Computed values

CoPt (P63/mmc), spins alternating (10-10) planes
functional: WC
remark: doubtful: it includes the strain energy of another functional's geometry
energy relative to the ferromagnetically initialized state: 235.0 meV per Co atom

CoS2 (Pa-3), no spin
functional: DFT-PBE
remark: doubtful: it includes the strain energy of another functional's geometry
energy relative to the ferromagnetically initialized state: 32.10 meV per Co atom

calcite-type CoCO3, ferromagnetic (0001) planes stacked antiferromagnetically
functional: WC
remark: doubtful: it includes the strain energy of another functional's geometry
energy relative to the ferromagnetically initialized state: -14.80 meV per Co atom

Cs2CoSiO4 (#36), ferromagnetic (001) planes stacked antiferromagnetically
functional: PBE+U
remark: doubtful: it includes the strain energy of another functional's geometry
energy relative to the ferromagnetically initialized state: -0.92 meV per Co atom

NbWCo6 (P-6m2), no spin
functional: DFT-PBEsol
remark: doubtful: it includes the strain energy of another functional's geometry
energy relative to the ferromagnetically initialized state: -2.35 meV per Co atom

CoAl (R-3m), spins alternating (0001) planes
functional: DFT (LDA)
remark: doubtful: it includes the strain energy of another functional's geometry
energy relative to the ferromagnetically initialized state: -1.67 meV per Co atom

SrCo2O3 (Cmmm), no spin
functional: PW91+U
remark: doubtful: it includes the strain energy of another functional's geometry
energy relative to the ferromagnetically initialized state: 406.9 meV per Co atom

CoSnS3 (#161), ferromagnetic (0001) planes stacked antiferromagnetically
functional: DFT (LDA)
remark: doubtful: it includes the strain energy of another functional's geometry
energy relative to the ferromagnetically initialized state: -47.12 meV per Co atom

CoAg2Al2 (#166), treated as non-magnetic
functional: WC
remark: doubtful: it includes the strain energy of another functional's geometry
energy relative to the ferromagnetically initialized state: 16.09 meV per Co atom

Co (Fm-3m), no spin
functional: DFT-PBEsol
remark: doubtful
energy relative to the ferromagnetically initialized state: 175.8 meV per Co atom

alpha-CoSO4, ferromagnetic (001) planes stacked antiferromagnetically
functional: DFT-PBEsol
remark: doubtful: it includes the strain energy of another functional's geometry
energy relative to the ferromagnetically initialized state: -20.72 meV per Co atom

Co2OS (#115), treated as non-magnetic
functional: PW91
remark: doubtful: it includes the strain energy of another functional's geometry
energy relative to the ferromagnetically initialized state: 19.64 meV per Co atom

ordered Ta0.5Nb0.5Co2 (#166), ferromagnetic (11-20) planes stacked antiferromagnetically
functional: DFT-r2SCAN
remark: doubtful: it includes the strain energy of another functional's geometry
energy relative to the ferromagnetically initialized state: 66.22 meV per Co atom

Co4N (#221), treated as non-magnetic
functional: DFT-r2SCAN
remark: doubtful: it includes the strain energy of another functional's geometry
energy relative to the ferromagnetically initialized state: 510.4 meV per Co atom

Co3PdB2 (#42), ferromagnetic (100) planes stacked antiferromagnetically
functional: RPBE
remark: doubtful: it includes the strain energy of another functional's geometry
energy relative to the ferromagnetically initialized state: 58.90 meV per Co atom

ordered Co2Si0.75Ge0.25 (#6), ferromagnetic (010) planes stacked antiferromagnetically
functional: DFT-r2SCAN
remark: doubtful: it includes the strain energy of another functional's geometry
energy relative to the ferromagnetically initialized state: 35.79 meV per Co atom